Calculated properties

DFT (r2SCAN) run on NaSTl (Pnma) finished: ρ = 5.78 g/cm³, ΔE vs. competing phases = 49 meV per atom, cohesive energy = 2.84 eV atom⁻¹
DFT (r2SCAN) run on HfN3V (C2/c) finished: ρ = 7.67 g/cm³, cohesive energy = 6.40 eV atom⁻¹
r2SCAN+rVV10 run on AuBi2Hf5 (Pnma) finished: ρ = 14.22 g/cm³, ΔE vs. competing phases = 52 meV per atom, cohesive energy = 5.59 eV atom⁻¹, density of states at the Fermi energy = 0.63 per eV per atom
optB86b-vdW run on Bi3NaS4 (C2/m) finished: ρ = 6.56 g/cm³, ΔE vs. competing phases = 119 meV per atom, density of states at the Fermi energy = 0.40 per eV per atom
r2SCAN+rVV10 run on Cs2BiSb (P21) finished: ρ = 5.18 g/cm³, ΔE vs. competing phases = 3 meV per atom, cohesive energy = 2.30 eV atom⁻¹
r2SCAN+rVV10 run on HgTe (P42/mnm) finished: ρ = 7.42 g/cm³, ΔE vs. competing phases = 57 meV per atom, cohesive energy = 1.73 eV atom⁻¹, density of states at the Fermi energy = 0.00 per eV per atom; vs experiment: HgTe (F-43m): cohesive energy 1.65 eV per atom; HgTe (sphalerite, F-43m): density 8.0855 g/cm³ (298 K, X-ray density)
DFT (r2SCAN) run on CaCuFS (P4/nmm) finished: ρ = 4.29 g/cm³, ΔE vs. competing phases = 3 meV per atom, cohesive energy = 4.73 eV atom⁻¹
DFT (r2SCAN) run on SeTe5 (C2/c) finished: ρ = 5.23 g/cm³, cohesive energy = 2.28 eV atom⁻¹